RPBE predicts that Mo diffusion along the Σ7 (21-30)[0001] symmetric tilt grain boundary in hcp Ru (remark: the same calculation in r2SCAN missed its lab check) has a relative stability of substitutional Mo (energy above the lowest-energy Mo state there) of 0.00 eV, a ΔE(Mo_Ru–V_Ru) vs. the lowest-energy Mo configuration there of 1.17 eV and an interstitial or interstitialcy Mo defect energy, with the most stable Mo state there as zero of 1.21 eV.